Simulation summary

formula & symmetry & case & theory & cell length a [angstrom] & cell length c [angstrom] & average distance from the impurity site to the 6 nearest atoms [angstrom] & ΔV/V (per-atom volumes) [%] \\
\hline
InCuGa2O4 (indium copper gallium oxide) & P-6m2, #187 & substitutional mercury impurity at the gallium site (Hg_{Ga}), 1/8 substitution & DFT-PBEsol & 3.044 & 12.25 & 2.234 & 4.050 \\